Simulation summary

HSE06 on r2SCAN geometries predicts that an O atom (bonded to 1 In, 1 Ga and 2 Zn; 3.69 Å from the defect) at interstitial H (charge -1; as H on metal; nearest metals Zn at 1.8 Å, In at 2.0 Å, Zn at 2.1 Å, Ga at 3.1 Å and Ga at 3.4 Å) in a-InGaZnO₄ obtained at a quenching rate of 3 K ps⁻¹ (remark: such values missed their lab check; a learned potential made the glass; usually not the lowest form at this charge; includes a lasting rearrangement of the glass) has a ¹⁷O quadrupolar coupling constant C_Q of -2.37 MHz.